Computed values

With r2SCAN with independent particles and HSE06's gap, at long wavelengths, we obtain for K$_3$Hg$_6$Sn$_4$F$_{23}$ (space group C2/m) a long-wavelength birefringence in the independent-particle approximation of 0.390 and a static refractive index in the independent-particle approximation of 1.76.
With r2SCAN with independent particles and HSE06's gap, at long wavelengths, we obtain for NaMg$_2$TcN$_4$ (space group Pmn2$_1$) a long-wavelength birefringence in the independent-particle approximation of 0.033 and a static refractive index in the independent-particle approximation of 2.36.